BaCuAsS4 (space group I-4, No. 82) was studied in r²SCAN+rVV10, where its constant-volume specific heat (Cv, 298 K) equals 0.395 J/g·K.

Within DFT (r2SCAN), Ca2GeO4 (space group P21/c) (at 300 K) is found to have a frequency ω at which the normalized cumulative κ_L of 100 nm grains reaches 50% of 73 cm-1 and a frequency ω at which the normalized cumulative κ_L of 100 nm grains reaches 90% of 313 cm-1.